Computed values

Compound	Space group	Method	Cell volume per atom [Å³/atom]
LiClF2	R-3m	PBEsol	13.5